DFT results

Calculations on the etch step (*O)2GeF2 + HCl(g) → (*O)GeClF2 + *OH (HCl breaking the Ge-O back bond; once the site has reacted with 1 HF; Ge in place of the reacting Si atom) on SiO2(101) surface in the α-cristobalite phase with a silanol number of 4.9 OH/nm² (single silanols) (lateral cell size: 1.63 nm²) with r2SCAN+rVV10 (remark: charges from the smooth valence density) yield a Bader charge summed over all atoms from the incoming gas in the adsorbed-product configuration of 0.21 e.